Relaxed structures from a DFT study of these cases:
- an O vacancy with added H near the interface of SiO2 on the polar faces of 4H-SiC
- an O vacancy near the interface of SiO2 on the polar faces of 4H-SiC

They can include metastable forms and reference structures, such as a clean host or a free molecule. Learned potentials proposed many of the starting structures, and made any amorphous part.

A periodic cell (C91H9O62Si120, charge +3), relaxed in r2SCAN:
282
Lattice="11.0972 0 0 -0.4268 11.089 0 -0.8096 0.6209 25.9901" pbc="T T T"
C 4.067 4.64 0.507
C 4.93 1.645 0.639
C 3.179 7.631 0.623
C 10.853 0.117 0.749
C 7.964 1.043 0.721
C 1.889 2.387 0.749
C 0.976 5.309 0.718
C 6.16 6.867 0.693
C 8.269 9.04 0.668
C 2.32 10.562 0.742
C 10.015 3.06 0.773
C 7.037 3.894 0.769
C 9.182 6.072 0.813
C 0.183 8.293 0.789
C 5.31 9.823 0.767
Si 3.624 2.904 1.231
Si 2.757 5.86 1.163
Si 6.6 2.18 1.333
Si 5.745 5.134 1.291
Si 7.855 7.33 1.337
Si 4.884 8.091 1.325
Si 1.896 8.822 1.33
Si 7.035 10.327 1.262
Si 4.035 11.046 1.346
Si 1.462 0.665 1.364
Si 0.609 3.585 1.371
Si 8.739 4.323 1.386
Si -0.224 6.59 1.425
Si 9.981 9.504 1.356
Si 9.635 1.37 1.482
C 2.753 5.846 3.119
C 1.47 0.669 3.249
C 6.597 2.151 3.224
C 3.621 2.9 3.158
C 5.732 5.113 3.191
C 7.878 7.324 3.224
C 4.881 8.075 3.21
C 1.906 8.807 3.222
C 9.999 9.523 3.244
C 7.036 10.313 3.183
C 4.036 11.037 3.229
C 9.604 1.39 3.32
C 0.621 3.612 3.254
C 8.738 4.357 3.259
C -0.22 6.574 3.282
Si 6.172 0.43 3.845
Si 3.186 1.179 3.842
Si 5.313 3.387 3.829
Si 2.342 4.128 3.809
Si 7.441 5.597 3.842
Si 4.45 6.343 3.811
Si 1.498 7.074 3.838
Si 6.594 8.572 3.824
Si 0.213 1.897 3.905
Si 8.3 2.633 3.877
Si 10.447 4.846 3.88
Si 9.583 7.807 3.874
Si 3.607 9.308 3.85
Si 0.619 10.027 3.863
Si 8.729 10.753 3.882
C 6.171 0.416 5.747
C 5.315 3.379 5.738
C 2.344 4.125 5.729
C 7.444 5.595 5.742
C 4.455 6.342 5.723
C 1.494 7.073 5.743
C 6.591 8.564 5.732
C 3.185 1.171 5.753
C 0.202 1.897 5.789
C 8.299 2.63 5.766
C 10.445 4.85 5.768
C 9.586 7.808 5.766
C 3.607 9.302 5.754
C 0.622 10.029 5.768
C 8.726 10.754 5.773
Si 5.731 5.109 6.345
Si 7.867 7.326 6.349
Si 1.483 0.667 6.387
Si 9.581 1.395 6.37
Si 6.587 2.136 6.361
Si 3.614 2.892 6.37
Si 0.641 3.628 6.368
Si 8.73 4.36 6.359
Si 2.764 5.843 6.367
Si -0.214 6.579 6.36
Si 4.885 8.064 6.354
Si 1.907 8.797 6.375
Si 10.012 9.531 6.383
Si 7.016 10.276 6.377
Si 4.037 11.024 6.372
C 5.728 5.108 8.243
C 7.864 7.329 8.239
C 1.48 0.669 8.293
C 9.58 1.39 8.259
C 6.584 2.125 8.259
C 3.614 2.884 8.284
C 0.645 3.627 8.26
C 8.733 4.355 8.252
C 2.76 5.84 8.28
C -0.211 6.583 8.252
C 4.885 8.059 8.265
C 1.905 8.796 8.283
C 10.013 9.536 8.284
C 7.016 10.276 8.286
C 4.034 11.018 8.286
Si 10.041 3.106 8.839
Si 6.994 3.857 8.825
Si 9.165 6.111 8.817
Si 7.876 0.915 8.893
Si 4.883 1.65 8.917
Si 1.911 2.4 8.912
Si 4.034 4.607 8.904
Si 1.054 5.346 8.899
Si 6.164 6.826 8.873
Si 3.186 7.563 8.903
Si 0.196 8.302 8.895
Si 8.3 9.041 8.883
Si 5.307 9.778 8.899
Si 2.33 10.52 8.903
Si -0.661 11.265 8.895
C 10.052 3.094 10.719
C 6.987 3.846 10.693
C 9.165 6.113 10.68
C 7.88 0.914 10.833
C 1.908 2.406 10.837
C 4.038 4.606 10.83
C 1.05 5.341 10.826
C 6.165 6.82 10.789
C 3.185 7.563 10.826
C 0.186 8.3 10.815
C 8.3 9.036 10.802
C 5.307 9.772 10.827
C 2.324 10.52 10.812
C -0.664 11.274 10.814
C 4.882 1.646 10.868
Si 8.733 4.352 11.101
Si 1.479 0.676 11.41
Si 9.592 1.426 11.424
Si 6.607 2.165 11.419
Si 5.768 5.084 11.386
Si 2.76 5.838 11.449
Si -0.258 6.557 11.394
Si 7.883 7.285 11.369
Si 4.893 8.041 11.444
Si 1.895 8.795 11.42
Si 10.007 9.55 11.392
Si 7.02 10.26 11.391
Si 4.019 10.992 11.443
Si 3.601 2.899 11.484
Si 0.607 3.621 11.451
C 8.741 4.334 12.834
C 1.485 0.673 13.291
C 5.816 5.063 13.289
C -0.287 6.535 13.315
C 7.904 7.256 13.284
C 1.87 8.792 13.313
C 9.996 9.578 13.329
C 7.015 10.243 13.336
C 6.626 2.164 13.396
C 0.564 3.625 13.425
C 2.776 5.849 13.372
C 4.907 8.026 13.41
C 4.024 10.966 13.411
C 9.586 1.459 13.493
C 3.585 2.912 13.472
Si 6.17 0.414 13.804
Si 7.633 5.425 13.805
Si 9.59 7.808 13.831
Si 8.697 10.804 13.84
Si 8.36 2.893 13.898
Si 10.196 4.792 13.863
Si 4.54 6.266 13.934
Si 1.42 7.062 13.915
Si 6.64 8.458 13.938
Si 0.628 10.048 13.912
Si 3.173 1.148 13.951
Si 0.253 1.883 14.018
Si 5.342 3.4 13.969
Si 2.248 4.188 14.045
Si 3.554 9.187 14.027
C 8.714 4.41 15.167
H 1.268 7.138 15.368
O 9.555 8.006 15.475
O 3.07 0.97 15.621
O 5.507 3.553 15.627
O 4.766 6.1 15.578
O 6.94 8.429 15.606
O 0.667 10.222 15.566
O 5.727 11.419 15.617
O 0.523 1.682 15.685
O 2.025 4.45 15.678
O 3.365 8.955 15.666
O 8.284 10.557 15.835
H 5.253 0.458 15.982
Si 1.598 0.539 16.233
Si 8.405 8.835 16.193
H 8.693 4.451 16.253
Si 5.177 4.855 16.535
Si 7.003 11.232 16.738
Si 2.422 5.1 17.106
O 2.52 6.711 17.119
Si 3.117 8.22 17.107
O 7.743 1.616 17.236
H -0.45 1.905 17.221
O 3.888 4.474 17.462
O 6.268 5.242 17.671
O 8.781 8.867 17.729
O 4.606 8.177 17.754
O 6.39 10.213 17.79
O 1.317 11.503 17.832
O 10.224 1.6 18.039
O 2.12 9.067 18.058
O 1.488 4.577 18.325
Si 8.776 2.157 18.428
O 8.728 3.77 18.538
Si 5.709 8.946 18.609
O 9.066 6.438 18.711
Si 1.502 10.291 18.925
O 6.846 7.898 19.05
Si 8.476 7.912 19.003
Si 5.922 5.201 19.278
Si 4.452 2.479 19.512
O 2.909 2.641 19.462
Si 8.753 5.067 19.525
O 5.043 1.037 19.572
O 5.48 3.624 19.594
O 0.095 10.015 19.646
Si 1.778 3.822 19.726
H 4.852 6.082 19.72
O 8.233 1.439 19.757
O 5.02 9.564 19.911
O 7.27 5.299 20.14
O 2.579 10.649 20.103
O 0.472 3.062 20.245
O 9.083 8.595 20.302
Si 4.144 10.779 20.461
O 9.791 4.891 20.723
Si -0.965 9.71 20.846
O 2.411 4.743 20.899
Si 8.709 1.186 21.297
O 9.281 11.005 21.296
Si -0.526 3.645 21.406
O 9.524 2.498 21.76
O 1.023 6.743 21.767
O 4.541 11.033 21.974
O -0.202 9.07 22.101
O 7.363 1.032 22.176
Si 1.647 5.326 22.239
O 0.438 4.255 22.561
Si 0.183 7.674 22.803
Si 5.645 11.626 23.043
O 9.949 6.831 23.209
O 2.554 5.595 23.528
O 5.241 1.622 23.853
O 8.857 4.461 24.07
O 1.141 7.935 24.073
O 4.043 3.71 24.185
O 6.121 10.599 24.159
O 2.628 1.573 24.34
O 9.797 2.05 24.307
O 5.098 5.981 24.312
O 3.948 8.178 24.253
O 6.687 8.238 24.267
O 2.408 10.12 24.311
O 8.678 10.422 24.298
O 0 11.223 24.318
Si 9.585 5.888 24.476
Si 3.689 5.193 24.629
Si 4.055 2.227 24.759
Si 5.333 7.509 24.82
Si 2.461 8.569 24.772
Si 7.3 9.682 24.799
Si 1.502 11.312 24.89
Si 9.638 11.637 24.88
Si 8.816 3.13 25.038
O 7.474 2.124 25.306
O -0.091 5.683 25.274
O 8.528 6.75 25.352
H 1 3.02 25.643
H 6.266 4.509 25.664
H -0.644 8.863 25.684
H 4.468 10.452 25.663

A periodic cell (C91H9O62Si120, charge +3), relaxed in r2SCAN:
282
Lattice="11.0972 0 0 -0.4268 11.089 0 -0.8096 0.6209 25.9901" pbc="T T T"
C 4.064 4.629 0.518
C 3.177 7.625 0.645
C 8.241 9.051 0.626
C 7.96 1.039 0.729
C 4.919 1.639 0.654
C 0.971 5.302 0.731
C 6.151 6.856 0.702
C 10.845 0.114 0.754
C 1.884 2.379 0.76
C 10.011 3.058 0.784
C 7.034 3.887 0.778
C 9.172 6.069 0.823
C 0.173 8.286 0.793
C 5.307 9.818 0.763
C 2.314 10.551 0.75
Si 3.619 2.895 1.246
Si 2.755 5.85 1.176
Si 6.595 2.173 1.339
Si 5.741 5.125 1.302
Si 7.846 7.335 1.325
Si 4.882 8.085 1.335
Si 1.888 8.813 1.343
Si 9.963 9.499 1.343
Si 7.029 10.325 1.269
Si 1.457 0.656 1.372
Si 0.606 3.577 1.385
Si 8.733 4.318 1.399
Si -0.231 6.584 1.434
Si 4.029 11.037 1.353
Si 9.629 1.365 1.492
C 2.752 5.833 3.131
C 6.597 2.139 3.232
C 3.62 2.888 3.171
C 5.731 5.102 3.2
C 7.876 7.319 3.22
C 4.881 8.065 3.219
C 1.902 8.794 3.232
C 9.992 9.511 3.239
C 7.033 10.302 3.189
C 4.035 11.023 3.236
C 1.469 0.657 3.256
C 9.603 1.38 3.329
C 0.621 3.6 3.265
C 8.737 4.346 3.27
C -0.222 6.563 3.29
Si 5.313 3.374 3.839
Si 2.342 4.115 3.822
Si 7.442 5.589 3.846
Si 4.451 6.331 3.821
Si 1.497 7.061 3.848
Si 6.594 8.561 3.832
Si 6.171 0.417 3.853
Si 3.185 1.165 3.851
Si 0.213 1.884 3.915
Si 8.3 2.621 3.887
Si 10.447 4.834 3.89
Si 9.58 7.796 3.877
Si 3.606 9.295 3.86
Si 0.614 10.014 3.867
Si 8.727 10.74 3.888
C 5.319 3.362 5.748
C 2.348 4.108 5.741
C 7.448 5.581 5.747
C 4.459 6.326 5.733
C 6.595 8.547 5.739
C 6.173 0.399 5.755
C 3.189 1.153 5.764
C 0.207 1.879 5.798
C 8.302 2.614 5.775
C 10.449 4.833 5.777
C 1.498 7.056 5.753
C 9.589 7.791 5.771
C 3.611 9.285 5.764
C 0.624 10.011 5.774
C 8.728 10.737 5.779
Si 1.487 0.648 6.397
Si 9.585 1.377 6.379
Si 6.591 2.119 6.371
Si 3.619 2.874 6.381
Si 0.646 3.61 6.378
Si 8.733 4.344 6.367
Si 5.736 5.093 6.354
Si 2.769 5.825 6.379
Si -0.211 6.562 6.367
Si 7.87 7.309 6.357
Si 4.889 8.047 6.366
Si 1.911 8.78 6.385
Si 10.015 9.513 6.391
Si 7.019 10.258 6.386
Si 4.042 11.006 6.384
C 7.871 7.306 8.247
C 1.49 0.646 8.305
C 9.588 1.367 8.266
C 6.59 2.104 8.268
C 3.623 2.861 8.296
C 0.654 3.604 8.271
C 8.741 4.335 8.26
C 5.735 5.087 8.252
C 2.769 5.817 8.293
C -0.203 6.561 8.258
C 4.894 8.037 8.277
C 1.915 8.774 8.295
C 10.021 9.513 8.291
C 7.021 10.253 8.294
C 4.043 10.994 8.298
Si 10.049 3.084 8.846
Si 7.003 3.836 8.834
Si 9.174 6.09 8.826
Si 7.883 0.89 8.901
Si 4.891 1.625 8.931
Si 1.92 2.376 8.922
Si 4.045 4.583 8.917
Si 1.063 5.324 8.907
Si 6.173 6.803 8.886
Si 3.197 7.54 8.916
Si 0.206 8.279 8.903
Si 8.307 9.018 8.891
Si 5.315 9.755 8.917
Si 2.342 10.497 8.918
Si -0.652 11.242 8.902
C 10.065 3.067 10.726
C 7 3.822 10.699
C 9.18 6.089 10.689
C 7.888 0.884 10.828
C 4.052 4.576 10.849
C 1.065 5.316 10.835
C 6.179 6.792 10.806
C 3.202 7.532 10.844
C 0.202 8.273 10.822
C 8.31 9.009 10.802
C 5.316 9.742 10.849
C 2.341 10.492 10.832
C -0.652 11.246 10.82
C 4.893 1.615 10.881
C 1.922 2.378 10.854
Si 8.746 4.328 11.105
Si 1.492 0.645 11.418
Si 9.594 1.395 11.423
Si 6.621 2.136 11.425
Si 5.784 5.056 11.404
Si -0.241 6.531 11.403
Si 7.898 7.262 11.38
Si 1.911 8.763 11.43
Si 10.015 9.52 11.392
Si 7.033 10.233 11.412
Si 3.619 2.865 11.499
Si 0.62 3.597 11.451
Si 2.776 5.808 11.46
Si 4.911 8.01 11.469
Si 4.038 10.965 11.482
C 8.76 4.312 12.838
C 1.498 0.64 13.31
C 5.833 5.031 13.32
C -0.261 6.505 13.332
C 7.923 7.227 13.297
C 1.893 8.753 13.329
C 10.008 9.54 13.315
C 7.032 10.212 13.327
C 6.646 2.137 13.36
C 0.585 3.601 13.44
C 2.793 5.812 13.389
C 9.585 1.421 13.458
C 3.609 2.874 13.509
C 4.93 7.981 13.457
C 4.049 10.939 13.456
Si 7.655 5.4 13.815
Si 9.611 7.776 13.837
Si 6.211 0.396 13.913
Si 8.365 2.859 13.879
Si 10.21 4.766 13.87
Si 1.443 7.026 13.936
Si 0.63 9.996 13.881
Si 8.707 10.759 13.871
Si 3.196 1.107 13.993
Si 0.23 1.856 13.962
Si 5.385 3.346 13.973
Si 4.55 6.214 13.968
Si 6.672 8.448 13.955
Si 3.582 9.162 14.046
Si 2.279 4.149 14.052
C 8.733 4.372 15.169
H 1.325 7.075 15.405
O 9.595 7.968 15.48
O 6.349 0.449 15.557
O 5.605 3.467 15.646
O 4.699 5.937 15.641
O 7 8.43 15.623
O 0.629 10.154 15.555
O 2.975 0.967 15.673
O 0.413 1.647 15.655
O 2.108 4.425 15.716
O 3.364 8.867 15.673
O 8.442 10.546 15.748
Si 1.497 0.506 16.119
Si 8.471 8.846 16.193
H 8.71 4.411 16.257
Si 5.234 4.725 16.562
Si 7.095 11.333 16.6
H -0.452 2.048 17.07
Si 2.457 5.06 17.145
Si 3.192 8.231 17.146
O 8.044 1.644 17.183
O 2.756 6.645 17.263
O 3.914 4.094 17.524
O 8.887 8.879 17.726
O 6.627 10.277 17.691
O 6.177 5.215 17.766
O 4.639 8.375 17.838
O 0.967 11.499 17.82
O 10.471 1.84 18.018
O 2.079 9.104 17.993
H 0.547 0.965 18.141
O 1.453 4.671 18.333
Si 8.916 2.212 18.446
O 8.776 3.812 18.624
Si 5.81 9.182 18.578
O 9.004 6.491 18.773
O 4.905 1.439 19.027
Si 4.226 2.903 18.969
Si 8.491 8.002 19.03
Si 1.524 10.269 18.951
O 6.868 8.082 19.109
O 2.709 2.689 19.376
Si 5.835 5.318 19.396
Si 8.707 5.127 19.598
O 8.437 1.412 19.74
Si 1.673 3.884 19.748
H 4.915 6.399 19.712
O 5.131 3.898 19.796
O 5.174 10.038 19.765
O 0.174 10.053 19.764
O 2.671 10.875 19.881
Si 4.231 11.281 20.131
O 7.218 5.314 20.196
O 0.335 3.186 20.253
O 9.128 8.675 20.324
O 9.714 5.012 20.832
O 2.351 4.79 20.899
Si -0.935 9.75 20.943
Si 8.776 1.242 21.334
O 9.371 11.077 21.39
Si -0.587 3.762 21.48
O 4.55 11.587 21.667
O 9.503 2.587 21.819
O 1.025 6.787 21.801
O 7.413 1.137 22.163
O -0.198 9.092 22.191
Si 1.647 5.367 22.266
O 0.426 4.317 22.609
Si 6.053 0.652 22.921
Si 0.176 7.678 22.862
O 9.938 6.835 23.235
O 2.574 5.609 23.538
O 5.26 1.575 23.945
O 6.08 10.526 23.872
O 8.858 4.453 24.074
O 1.127 7.91 24.136
O 4.031 3.692 24.191
O 9.823 2.062 24.321
O 5.106 5.962 24.326
O 3.935 8.153 24.266
O 6.671 8.226 24.278
O 2.396 10.101 24.315
O 8.628 10.469 24.28
O -0.015 11.2 24.333
O 2.62 1.554 24.351
Si 9.577 5.879 24.495
Si 3.695 5.177 24.642
Si 7.232 9.72 24.723
Si 4.044 2.212 24.778
Si 5.324 7.492 24.831
Si 2.459 8.558 24.8
Si 1.492 11.295 24.899
Si 9.627 11.64 24.887
Si 8.823 3.125 25.05
O 7.496 2.098 25.312
O -0.098 5.67 25.288
O 8.512 6.731 25.363
H 0.998 3.014 25.655
H 6.267 4.503 25.673
H -0.646 8.85 25.688
H 4.469 10.449 25.656

A periodic cell (C91H9O62Si120, charge +3), relaxed in r2SCAN:
282
Lattice="11.0972 0 0 -0.4268 11.089 0 -0.8096 0.6209 25.9901" pbc="T T T"
C 4.066 4.637 0.508
C 4.93 1.641 0.637
C 3.178 7.629 0.626
C 7.962 1.04 0.723
C 1.887 2.384 0.75
C 0.974 5.305 0.719
C 6.159 6.864 0.695
C 8.269 9.037 0.673
C 2.319 10.559 0.743
C 10.852 0.115 0.751
C 10.013 3.057 0.774
C 7.035 3.892 0.77
C 9.18 6.069 0.814
C 0.182 8.29 0.791
C 5.308 9.819 0.768
Si 3.623 2.901 1.231
Si 2.755 5.857 1.165
Si 6.599 2.177 1.335
Si 5.744 5.132 1.293
Si 7.854 7.327 1.34
Si 4.882 8.089 1.327
Si 1.895 8.819 1.332
Si 7.034 10.324 1.264
Si 4.034 11.043 1.347
Si 1.461 0.662 1.365
Si 0.607 3.581 1.373
Si 8.737 4.32 1.387
Si -0.225 6.588 1.427
Si 9.981 9.502 1.359
Si 9.633 1.367 1.483
C 2.75 5.843 3.121
C 1.468 0.667 3.25
C 6.595 2.15 3.226
C 3.62 2.898 3.158
C 5.73 5.111 3.192
C 7.876 7.322 3.226
C 4.879 8.073 3.212
C 1.904 8.805 3.224
C 9.997 9.521 3.246
C 7.034 10.311 3.185
C 4.034 11.035 3.23
C 9.602 1.388 3.321
C 0.619 3.609 3.255
C 8.736 4.355 3.26
C -0.222 6.572 3.283
Si 6.17 0.428 3.846
Si 3.184 1.177 3.843
Si 5.311 3.385 3.83
Si 2.34 4.125 3.81
Si 7.439 5.595 3.844
Si 4.448 6.341 3.812
Si 1.496 7.072 3.84
Si 6.592 8.571 3.826
Si 0.21 1.895 3.907
Si 8.298 2.631 3.879
Si 10.445 4.844 3.882
Si 9.581 7.805 3.876
Si 3.605 9.306 3.852
Si 0.617 10.025 3.865
Si 8.726 10.75 3.885
C 6.168 0.414 5.748
C 5.312 3.377 5.739
C 2.341 4.123 5.73
C 7.442 5.594 5.743
C 4.453 6.34 5.724
C 1.492 7.072 5.744
C 6.588 8.563 5.733
C 3.182 1.17 5.755
C 0.2 1.895 5.79
C 8.296 2.629 5.767
C 10.442 4.848 5.769
C 9.583 7.806 5.767
C 3.605 9.301 5.755
C 0.619 10.028 5.769
C 8.723 10.753 5.774
Si 5.729 5.108 6.346
Si 1.48 0.666 6.388
Si 9.578 1.393 6.372
Si 6.585 2.135 6.363
Si 3.611 2.89 6.37
Si 0.638 3.627 6.368
Si 8.727 4.358 6.36
Si 2.761 5.842 6.368
Si -0.217 6.578 6.361
Si 7.864 7.325 6.35
Si 4.882 8.063 6.356
Si 1.904 8.796 6.376
Si 10.009 9.53 6.385
Si 7.013 10.275 6.379
Si 4.035 11.023 6.373
C 5.725 5.108 8.243
C 7.86 7.328 8.24
C 1.477 0.667 8.295
C 9.576 1.389 8.261
C 6.581 2.124 8.26
C 3.611 2.883 8.285
C 0.641 3.626 8.261
C 8.729 4.354 8.253
C 2.756 5.839 8.281
C -0.215 6.582 8.252
C 4.882 8.059 8.266
C 1.901 8.795 8.285
C 10.009 9.535 8.285
C 7.012 10.276 8.287
C 4.031 11.017 8.287
Si 10.036 3.105 8.841
Si 6.991 3.856 8.827
Si 9.161 6.11 8.818
Si 7.872 0.914 8.898
Si 4.881 1.649 8.917
Si 1.907 2.399 8.909
Si 4.032 4.608 8.902
Si 1.05 5.345 8.899
Si 6.16 6.826 8.875
Si 3.183 7.563 8.904
Si 0.192 8.302 8.896
Si 8.295 9.041 8.886
Si 5.305 9.777 8.902
Si 2.328 10.519 8.903
Si -0.666 11.264 8.896
C 10.047 3.091 10.722
C 6.982 3.845 10.693
C 9.16 6.112 10.68
C 7.875 0.913 10.834
C 1.903 2.405 10.839
C 4.035 4.609 10.83
C 1.047 5.341 10.825
C 6.161 6.821 10.791
C 3.182 7.563 10.829
C 0.181 8.3 10.816
C 8.294 9.037 10.799
C 5.305 9.772 10.828
C 2.323 10.52 10.815
C -0.67 11.273 10.817
C 4.879 1.646 10.868
Si 8.728 4.351 11.102
Si 1.471 0.673 11.398
Si 9.582 1.424 11.433
Si 6.604 2.164 11.432
Si 0.6 3.623 11.446
Si 5.767 5.085 11.387
Si 2.757 5.839 11.449
Si -0.262 6.556 11.392
Si 7.879 7.287 11.37
Si 4.891 8.044 11.448
Si 1.889 8.794 11.418
Si 9.996 9.548 11.394
Si 7.017 10.262 11.408
Si 4.024 10.991 11.444
Si 3.601 2.902 11.469
C 8.736 4.333 12.834
C 1.476 0.671 13.301
C 5.81 5.066 13.29
C -0.29 6.533 13.312
C 7.898 7.257 13.283
C 1.865 8.792 13.316
C 9.984 9.578 13.325
C 7.008 10.245 13.325
C 6.62 2.166 13.387
C 0.559 3.628 13.425
C 2.774 5.851 13.373
C 4.903 8.031 13.419
C 4.024 10.969 13.415
C 9.578 1.452 13.498
C 3.581 2.917 13.475
Si 3.177 1.151 13.843
Si 7.629 5.429 13.805
Si 9.586 7.805 13.828
Si 6.179 0.417 13.908
Si 8.347 2.892 13.898
Si 10.186 4.795 13.863
Si 4.54 6.271 13.936
Si 1.413 7.06 13.914
Si 6.644 8.474 13.942
Si 0.608 10.033 13.895
Si 8.675 10.793 13.888
Si 0.235 1.892 14
Si 5.353 3.399 13.971
Si 2.24 4.195 14.045
Si 3.551 9.194 14.026
C 8.708 4.412 15.167
H 1.265 7.135 15.367
O 9.564 7.996 15.469
O 3.019 0.962 15.649
O 5.497 3.564 15.628
O 4.763 6.11 15.582
O 6.96 8.436 15.607
O 0.619 10.206 15.569
O 5.768 11.453 15.572
O 0.536 1.705 15.68
O 2.025 4.45 15.682
O 3.332 9.002 15.672
O 8.341 10.558 15.778
H 3.808 0.572 16.061
Si 8.428 8.854 16.185
Si 1.449 0.501 16.281
H 8.684 4.456 16.253
Si 5.179 4.865 16.538
Si 6.951 11.269 16.639
Si 2.428 5.112 17.105
O 2.531 6.723 17.113
Si 3.132 8.23 17.106
O 7.798 1.609 17.214
H -0.4 2.118 17.343
O 3.89 4.483 17.465
O 6.268 5.251 17.675
O 4.625 8.204 17.729
O 8.834 8.878 17.716
O 6.461 10.22 17.747
O 1.313 11.485 17.846
O 10.265 1.655 18.071
O 2.13 9.067 18.068
O 1.491 4.588 18.324
Si 8.774 2.151 18.425
O 8.713 3.768 18.546
Si 5.752 8.983 18.555
O 9.086 6.44 18.698
O 6.868 7.91 19.006
Si 8.498 7.919 18.979
Si 1.52 10.271 18.959
Si 5.931 5.245 19.284
Si 4.465 2.516 19.549
O 2.92 2.654 19.452
Si 8.759 5.074 19.517
O 5.066 1.079 19.617
O 5.469 3.679 19.638
Si 1.787 3.834 19.726
H 4.867 6.139 19.714
O 0.113 10.012 19.674
O 8.239 1.425 19.754
O 5.062 9.6 19.862
O 7.284 5.335 20.139
O 2.614 10.658 20.101
O 0.487 3.067 20.245
O 9.091 8.592 20.292
Si 4.184 10.788 20.457
O 9.8 4.893 20.715
O 2.421 4.753 20.901
Si -0.969 9.702 20.859
Si 8.713 1.185 21.294
O 9.284 11.002 21.304
Si -0.52 3.647 21.401
O 9.532 2.497 21.752
O 1.025 6.745 21.771
O 4.569 10.996 21.98
O -0.21 9.065 22.116
O 7.371 1.034 22.182
Si 1.65 5.329 22.241
O 0.442 4.256 22.557
Si 0.18 7.667 22.811
Si 5.656 11.621 23.048
O 9.947 6.821 23.211
O 2.556 5.595 23.531
O 5.235 1.621 23.837
O 8.853 4.456 24.071
O 1.138 7.928 24.081
O 4.042 3.708 24.185
O 6.129 10.608 24.177
O 2.629 1.568 24.34
O 9.789 2.044 24.306
O 5.099 5.979 24.314
O 3.946 8.175 24.255
O 6.684 8.239 24.268
O 2.404 10.115 24.312
O 8.682 10.413 24.302
O -0.001 11.224 24.319
Si 9.58 5.882 24.479
Si 3.69 5.191 24.632
Si 4.056 2.223 24.756
Si 5.331 7.507 24.822
Si 2.459 8.566 24.776
Si 7.303 9.679 24.806
Si 1.502 11.309 24.891
Si 9.637 11.633 24.882
Si 8.811 3.125 25.039
O 7.467 2.122 25.307
O -0.095 5.678 25.276
O 8.524 6.747 25.353
H 0.998 3.017 25.644
H 6.265 4.507 25.666
H -0.646 8.862 25.686
H 4.467 10.448 25.665
